Simulation summary

triclinic C5H10N7NaO2 in P-1 / r2SCAN+rVV10 / second-order elastic constant C11 40.4 GPa / second-order elastic constant C12 12.2 GPa / second-order elastic constant C13 19.9 GPa / second-order elastic constant C22 38.9 GPa / second-order elastic constant C23 20.8 GPa / second-order elastic constant C33 43.3 GPa
Rb3Hg2Cl7 in I4/mmm / r2SCAN+rVV10 / VB1–VB2 splitting 0.00 eV
trigonal RbNiCrF6 (rubidium nickel chromium fluoride) in P312 / r2SCAN+U shifted to the HSE06 gap / absorption threshold for vertical transitions at α = 1 μm⁻¹ 5.81 eV / theoretical E_onset − Eg 0.06 eV / absorption threshold for vertical transitions at α = 10 μm⁻¹ 8.38 eV / direct contribution to the absorption coefficient at 589 nm 0.00 per μm / ideal solar cell efficiency for a 0.5 μm thick absorber with direct absorption only 0.0 %
monoclinic intermetallic La4CoAu2 in C2/m / r2SCAN / density of states at the Fermi energy 0.89 per eV per atom
YScW2C3 in Cm / r2SCAN / free-carrier plasma energy without interband screening 3.11 eV / lowest principal unscreened plasma frequency 2.41 eV / lowest plasmon energy ħω_pl 19.80 eV / LSPR quality factor −ε′/ε″ (λ = 633 nm) 0.03 / total solar absorptance of an opaque surface 48 % / visible light transmittance of a 10 nm film 36 %
cubic iron mononitride (FeN) in F-43m / r2SCAN / average Bader volume per Fe atom 9.4 Å^3 / average Bader volume per N atom 12.5 Å^3
SrMnO4 in P21/c / r2SCAN+U / Mn local moment 0.85 μ_B
tetragonal Cu4Te5O12Cl4 in P4/n / r2SCAN+U / hull distance 0.0 meV/atom / ρ 4.91 g/cm3 / DFT+SOC formation energy -1.023 eV atom⁻¹
monoclinic K4Sr2SnP4 (potassium strontium tin phosphide) in Cc / r2SCAN+rVV10 / average Bader volume per K atom 23.0 Å^3 / average Bader volume per Sr atom 21.4 Å^3 / average Bader volume per Sn atom 21.3 Å^3 / average Bader volume per P atom 42.5 Å^3
Ba3Te2O9 in R-3c / r2SCAN / hull distance 7 meV/atom / cohesion energy 4.74 eV atom⁻¹ / ρ 6.30 g/cm3 / DFT+SOC formation energy -2.140 eV atom⁻¹
tetragonal lanthanum(III) phosphate (LaPO4) in I4_1/a / r2SCAN / mean atoms-in-molecules (AIM) charge on La 2.32 e / mean atoms-in-molecules (AIM) charge on P 3.88 e / mean atoms-in-molecules (AIM) charge on O -1.55 e
Ba3SiO5 in I4/mcm / r2SCAN / average Bader volume per Ba atom 23.1 Å^3 / average Bader volume per Si atom 2.8 Å^3 / average Bader volume per O atom 15.6 Å^3
monoclinic C12H10Cl2N2 in P2_1/c / r2SCAN+rVV10 / DOS effective mass md* of the conduction band 6.9 mₑ / conduction band effective density of states Nc at room temperature 4.5e+20 per cm³ / energy separation between the two lowest conduction bands 0.00 eV / hole effective mass mh* 4.9 mₑ / hole DOS effective mass 4.4 mₑ / NV (300 K) 2.3e+20 per cm³
orthorhombic CH7NO in Pbca / r2SCAN+rVV10 / theoretical smallest direct gap 5.61 eV
rhombohedral Yb2SbI in R-3m / r2SCAN+rVV10 / dNN(Yb–Sb) 3.04 Å / dNN(Yb–I) 3.30 Å
monoclinic KPbPu2Cl8 (potassium lead plutonium chloride) in P2/m / r2SCAN+U / theoretical width of the forbidden gap in the insulating spin sub-band 4.62 eV